DFT results

compound & space group & system & method & result \\
\hline
HfPt$_{3}$Se$_{5}$Te$_{3}$ & No. 156 & neutral missing selenium atom (v$_{Se}$) (site 2 of 5), supercell of 36 atoms & HSE06+D3(BJ) & DOS within ~0.4 eV of E$_{F}$ 0.244 states/eV per atom \\
ScAlGe & No. 129 & (100) facet, film 7.7 angstroms in thickness & DFT-HSE06 & vacuum work function 3.8 eV \\
CaScCu$_{2}$Ge$_{2}$ & No. 164 & neutral missing scandium atom (v$_{Sc}$), 24-atom supercell, elemental reference states & DFT-PBEsol & defect formation enthalpy ΔH$_{f}$ 2.9 eV \\
V$_{3}$Mo$_{2}$Rh & No. 123 & (110) facet, film 4.3 angstroms in thickness & MACE-MPA-0 (machine-learned potential) & E$_{surf}$ 2.3 J/m² \\